DFT results

| Formula | Space group | Method | Result | measured |
|---|---|---|---|---|
| wurtzite BN | - | HSE | heat of formation -1.27 eV per atom | formation enthalpy -1.36 eV/atom (w-BN (wurtzitic), 298 K, derived from measured w-BN to h-BN transformation enthalpy, differential scanning calorimetry) |
| Nb2WRe5N12 | Amm2, no. 38 | GGA-PBEsol | crystallographic density Dx 11.19 g/cm³; decomposition energy (negative if stable) 21 meV per atom; electronic density of states at the Fermi level N(EF) 0.38 per eV per atom | - |
| HfInB | P-3m1, no. 164 | r²SCAN | crystallographic density Dx 10.32 g/cm³; decomposition energy (negative if stable) 91 meV per atom; cohesive energy 5.56 eV per atom; electronic density of states at the Fermi level N(EF) 0.47 per eV per atom | - |
| La2OsC | P4/mbm, no. 127 | r²SCAN | magnetization M 0.00 Bohr magnetons per atom | - |